- CsCu2PaS4 (space group C2/m), elements: Cs and Pa: hybrid DFT (HSE06) lowest Cs–Pa antisite pair formation energy 5.29 eV